wurtzite Al₀.₈₃Sc₀.₁₇N doped with 16.7% Gd on the cation sites, stress-free, one quasi-random Al32Sc8Gd8N48 cell, uniform polarization reversal through the layered hexagonal structure by r2SCAN+rVV10 (remark: this method missed its lab check; real films switch at far lower fields) => intrinsic coercive field for forward switching, from the steepest slope of the energy path 20.3 MV/cm, Ec (intrinsic, max. path slope, backward) 23.1 MV/cm
Pca2_1 Hf₀.₅Zr₀.₅O₂:(La,Sc) with 3.12% La and 3.12% Sc on the cation sublattice and 1.56% charge-compensating V_O on the O sublattice, stress-free, one quasi-random Hf15Zr15LaScO63 cell, uniform polarization reversal through the tetragonal structure by HSE06 on r2SCAN+rVV10 geometries (remark: the tetragonal structure is distorted) => calculated band gap Eg (at the transition state) 5.43 eV
am-Ga₂O₃, O atom (bonded to 3 Ga at 1.83 to 2.05 Å), defect-free, quenched sample 1 by DFT-r2SCAN (remark: such values missed their lab check; a learned potential made the glass) => C_Q(¹⁷O) -5.18 MHz, asymmetry parameter η of the electric field gradient tensor 0.88
polar orthorhombic (Pca21) ZrO2 with Mg on 3.12% of the cation sites and compensating vacancies on 1.56% of the O sites, (001) film at -3% biaxial strain, one quasi-random Zr31MgO63 cell, single domain, axis 1 the long one and 3 along the polarization as counted from fluorite by DFT-r2SCAN (remark: not checked against measurements) => piezoelectric stress coefficient e31 -0.34 C/m², piezoelectric stress coefficient e32 -2.09 C/m², piezoelectric stress coefficient e15 0.03 C/m², piezoelectric stress coefficient e24 0.92 C/m²
bare tungsten(110) versus amorphous TiO₂, OH coverage 4.1 nm⁻², initial uptake of tetrakis(dimethylamido)hafnium after the inhibitor acetylacetone (enol) (100 Pa; a full layer wherever it stays), precursor at 10 Pa by transition-state theory on optB88-vdW//r2SCAN+rVV10 (no better than guessing on published processes) (remark: r2SCAN+rVV10 missed its lab check on sticking probabilities; first steps on ideal surfaces, not a film's selectivity; one patch of a glass that a learned potential made; this approach missed its lab check on selectivity; uptake on W(110) may be too high) => log10 of the relative uptake rate on W(110) versus TiO₂ at 150 °C -17.4
the gas-phase ligand exchange Rh(CH2CHCH2)(CO)2 + AlCl3 → RhCl(CO)2 + Al(CH2CHCH2)Cl2 by transition-state theory with Eckart tunneling on ωB97M-V//ωB97X-D3(BJ) (remark: not checked against measurements; in ωB97M-V at 300 °C it's limited by the products' separation, so only an upper bound; overstated, as the saddle lies below the reactants) => log₁₀ reaction probability per collision (100 °C, high-pressure limit) -21.0, log₁₀ reaction probability per collision (200 °C, high-pressure limit) -16.2, log₁₀ reaction probability per collision (300 °C, high-pressure limit) -13.1, log₁₀ reaction probability per collision (400 °C, high-pressure limit) -10.9
Ni₄Nb₅P₄ [I4/m, tetragonal], r2SCAN structure by DFT-r2SCAN => product of bulk resistivity and electron mean free path for current along a, with constant mean free path 25.0 ×10⁻¹⁶ Ω m², ρ₀λ product along c (constant mean free path approximation) 20.8 ×10⁻¹⁶ Ω m², ρλ product (constant mean free path, from the direction-averaged conductivity) 23.4 ×10⁻¹⁶ Ω m²
dissociative electron ionisation of an isolated YCl₂ molecule into YCl⁺, atomic chlorine and 2 outgoing electrons by r2SCAN-D4//ωB97X-D3(BJ) (remark: not checked against measurements) => 0 K thermochemical threshold energy 11.57 eV
CuAl2 [I4/mcm], dissolved Cr, rich limits set by the pure elements or spontaneous vacancies, ignoring other compounds by optB86b-vdW on r2SCAN geometries (remark: the same calculation in r2SCAN missed its lab check; this route is in doubt) => equilibrium activation energy Q for diffusion via Al vacancies in the Cu-rich limit, measured from its lowest-energy site 1.74 eV, Al-rich equilibrium activation enthalpy of diffusion via V_Al, with its most stable site as the zero of energy 2.48 eV
aqueous conversion of [CuI(H2O)4]⁺ (square pyramidal, doublet) to [CuI(H2O)3]⁺ (square planar, doublet), balanced by liquid water by LC-ωPBE-D3(BJ)/SMD//B3LYP-D4 with no outer waters (remark: not checked against measurements) => ΔG°(25 °C) 11.4 kJ/mol
the gas-phase dissociation FeCp(SiH3)(CO)2⁻ → FeCp(CO)2 + SiH3⁻ by ωB97M-V//ωB97X-D3(BJ) (remark: not checked against measurements; the double hybrid and the other functionals disagree) => 0 K dissociation energy 1.55 eV
MgCp2 adsorbed on bare rutile SnO2(110), coverage 0.78 per nm², intact by r2SCAN+rVV10 (remark: partly dissociated, with a bond stretched by over 18%) => shortest C-Sn bond length between adsorbate and surface 2.39 Å, shortest Mg-O bond length between adsorbate and surface 1.93 Å, largest change in Mg–C bond distance upon adsorption 1.740 Å, largest Δd(C-C) on adsorption 0.062 Å, largest change in C–H bond distance upon adsorption 0.018 Å